Computed values

Task: estimate the PBEsol result for Ni diffusion in the Σ9 symmetric tilt grain boundary of fcc Cu with (221) boundary plane and [11̄0] tilt axis (remark: the same calculation in r2SCAN missed its lab check).
Answer: energy of the substitutional Ni above the most stable state of Ni there 0.00 eV, energy of the pair of substitutional Ni and a vacancy on Cu sites above the most stable state of Ni there 0.69 eV and energy of the Ni interstitial or interstitialcy above the most stable state of Ni there 0.98 eV